First-principles data

Mo6Al7 (R-3m), +2% uniaxial strain parallel to [0001] | LDA | electronic density of states near the Fermi level (within about 0.4 eV): 0.593 states/eV per atom
BaCaCd2Bi4 (Imma) | PBEsol (remark: doubtful) | electronic density of states near the Fermi level (within about 0.4 eV): 0.347 states/eV per atom
wurtzite-stannite Cu2MnGeSe4 | LDA | electronic density of states near the Fermi level (within about 0.4 eV): 0.158 states/eV per atom | spin polarisation of the electronic states near the Fermi level: -18.66 % | maximum local spin moment: 4.321 μ_B
Cr2VNb2N5 (P1), P1 order | r²SCAN (remark: doubtful: the cells may be in different spin or electronic states, so their differences needn't come from the stated change) | electronic density of states near the Fermi level (within about 0.4 eV): 0.284 states/eV per atom | spin polarisation of the electronic states near the Fermi level: 5.50 % | relative energy vs. C2/m ordering: 2.516 meV per atom
NiPdIn2 (Pmmm), Pmmm order | r²SCAN | electronic density of states near the Fermi level (within about 0.4 eV): 0.401 states/eV per atom
HfZrVS6 (Cm), spin-paired calculation | BEEF-vdW | electronic density of states near the Fermi level (within about 0.4 eV): 0.661 states/eV per atom
C14 TiCr2 (P63/mmc), at 9 GPa | r²SCAN | electronic density of states near the Fermi level (within about 0.4 eV): 0.645 states/eV per atom
Fe3Rh2PdNi6 (Pmm2) | TM | electronic density of states near the Fermi level (within about 0.4 eV): 0.803 states/eV per atom | spin polarisation of the electronic states near the Fermi level: -34.52 % | maximum local spin moment: 2.999 μ_B
SrFeN2 (Cmce), +2.25% biaxial strain in the (100) plane | LDA | electronic density of states near the Fermi level (within about 0.4 eV): 0.625 states/eV per atom
Fe13Ge3 (Pm-3m), -0.75% uniaxial strain along [110] | HSE06 | electronic density of states near the Fermi level (within about 0.4 eV): 0.330 states/eV per atom | spin polarisation of the electronic states near the Fermi level: -29.51 % | maximum local spin moment: 3.101 μ_B
Mg2AgAu3Hg10 (Cm) | OFR2 | electronic density of states near the Fermi level (within about 0.4 eV): 0.314 states/eV per atom
NbW3S4Se4 (Imm2), [001] axis strained by +3%, remaining dimensions unchanged | GFN1-xTB (tight binding) | electronic density of states near the Fermi level (within about 0.4 eV): 0.385 states/eV per atom | elastic strain energy: 7.876 meV per atom | uniaxial stress (tension positive): 4.506 GPa
ZrMoSi2C4 (P3m1), 30% unlike-species pairs, P3m1 ordering | HSE06 (remark: doubtful: the average over energy may be far from the value at the Fermi level itself, and can even change the other way) | electronic density of states near the Fermi level (within about 0.4 eV): 0.226 states/eV per atom
As8Te3 (R-3m), -4.5% biaxial strain in the (0001) plane | r2SCAN+D3(BJ) | electronic density of states near the Fermi level (within about 0.4 eV): 0.263 states/eV per atom | elastic strain energy: 34.30 meV per atom | mean in-plane stress (negative in compression): -4.678 GPa
FeIr3 (Pm-3m) | PBEsol | electronic density of states near the Fermi level (within about 0.4 eV): 1.103 states/eV per atom | maximum local spin moment: 2.239 μ_B
Au3GeS4 (Pmn21) | LDA | electronic density of states near the Fermi level (within about 0.4 eV): 0.478 states/eV per atom
MoNbS4 (Pmmn) | rVV10 | electronic density of states near the Fermi level (within about 0.4 eV): 0.559 states/eV per atom
Nb7Co6 (R-3m), +1% uniaxial strain parallel to [1-100] | r²SCAN | electronic density of states near the Fermi level (within about 0.4 eV): 1.008 states/eV per atom | elastic strain energy: 1.161 meV per atom | uniaxial stress (tension positive): 3.018 GPa
Ni2AuCuIn8 (P422), +2.25% shear, axes [001] and [110] | rev-vdW-DF2 | electronic density of states near the Fermi level (within about 0.4 eV): 0.428 states/eV per atom
BaAgNiAl5 (C2/m), +0.75% uniaxial strain parallel to [010] | optPBE-vdW | electronic density of states near the Fermi level (within about 0.4 eV): 0.327 states/eV per atom
NbGe2 (Pnma) | r2SCAN+D3(BJ) | electronic density of states near the Fermi level (within about 0.4 eV): 0.511 states/eV per atom
ZnIrBr6 (P3) | PBEsol | electronic density of states near the Fermi level (within about 0.4 eV): 0.575 states/eV per atom
UGa3 (P4/mmm) | WC (remark: not the ground state) | electronic density of states near the Fermi level (within about 0.4 eV): 1.576 states/eV per atom | maximum local spin moment: 1.517 μ_B; vs lab value: UGa3 (AuCu3 type, Pm-3m): ordered moment 0.8 μB (for U, neutron diffraction or Mössbauer)
ScMn3Pd12 (P4/mmm) | r²SCAN | electronic density of states near the Fermi level (within about 0.4 eV): 0.710 states/eV per atom | spin polarisation of the electronic states near the Fermi level: -15.88 % | maximum local spin moment: 4.110 μ_B
Nb6MoRu (Fmmm) | PBEsol | electronic density of states near the Fermi level (within about 0.4 eV): 0.710 states/eV per atom
Sc3IrRhPb (I4/mmm), 100% unlike-species pairs, I4/mmm ordering | LAK | electronic density of states near the Fermi level (within about 0.4 eV): 0.494 states/eV per atom
InGa6N4As3 (R3m), -0.5% equibiaxial strain in (0001) | rev-vdW-DF2 | electronic density of states near the Fermi level (within about 0.4 eV): 0.114 states/eV per atom
CsUZrTe5 (Pmma), +1.5% shear strain between [001] and [010] | PBEsol | electronic density of states near the Fermi level (within about 0.4 eV): 0.885 states/eV per atom | spin polarisation of the electronic states near the Fermi level: 69.17 % | maximum local spin moment: 1.784 μ_B | elastic strain energy: 0.235 meV per atom | tangential stress: 0.150 GPa
ReWSe4 (P-3m1) | LDA+SOC | electronic density of states near the Fermi level (within about 0.4 eV): 0.482 states/eV per atom
Na2ScRuO6 (I4/mmm) | r²SCAN | electronic density of states near the Fermi level (within about 0.4 eV): 0.365 states/eV per atom
VCoGe (P-43m) | PBEsol | electronic density of states near the Fermi level (within about 0.4 eV): 0.542 states/eV per atom | relative energy vs. F-43m ordering: 285.7 meV per atom
PbCoS2 (P4/nmm), spins alternating (100) planes | GAM | electronic density of states near the Fermi level (within about 0.4 eV): 0.645 states/eV per atom